Computed values

We ran LAK on cubic Ca$_{2}$TiPbO$_{6}$ (Fm-3m) and found that its mean electron effective mass is 0.37 m_e.
We ran PBE+D3 on rhombohedral cadmium chloride (R-3m) (+3% biaxial strain in the (0001) plane) and found that its mean electron effective mass is 0.37 m_e.
We ran DFT-PBEsol on orthorhombic silver(III) oxide (Fdd2) (-1.5% uniaxial strain along [001]) (remark: doubtful) and found that its mean electron effective mass is 0.91 m_e.
We ran RPBE on rhombohedral ordered AlP$_{0.5}$As$_{0.5}$ (R3m) and found that its mean electron effective mass is 0.33 m_e.
We ran DFT-PBE on monoclinic InGa$_{2}$AlO$_{6}$ (Cm) (+0.8% biaxial strain in the (001) plane) and found that its mean electron effective mass is 0.23 m_e.
When triclinic Al$_{5}$GaAs$_{4}$Sb$_{2}$ (P1) (+2% biaxial strain in the (100) plane, other dimensions held) is calculated with DFT-PBE, the mean electron effective mass is 0.06 m_e.
We ran DFT-PBE on rhombohedral ordered Sc$_{0.75}$Al$_{0.25}$N (R-3m) (-1% uniaxial strain along [11-20]) (remark: doubtful: the gap is so narrow that the bands may be inverted) and found that its mean electron effective mass is 0.28 m_e.
We ran TASK on cubic potassium hexabromoplatinate(IV) (Fm-3m) (+2.4% shear strain between [110] and [001]) and found that its mean electron effective mass is 0.60 m_e.
We ran DFT (LDA) on rhombohedral Y$_{2}$ScInN$_{4}$ (R3m) and found that its mean electron effective mass is 0.38 m_e.
When tetragonal CaZrO$_{2}$I$_{2}$ (P4mm) (at 2 GPa) is calculated with DFT-PBEsol, the mean electron effective mass is 0.73 m_e.
As measured, unstrained TiO2 (anatase, I41/amd) has an electron mass of 1 m_e (smallest effective mass, slightly oxygen-deficient). When cubic titanium dioxide (Fd-3m) (-0.75% biaxial strain in the (110) plane) is calculated with GFN1-xTB (tight binding), the mean electron effective mass is 1.74 m_e.
We ran mBJ on rhombohedral InGa$_{2}$Al$_{2}$N$_{5}$ (R3m) and found that its mean electron effective mass is 0.29 m_e.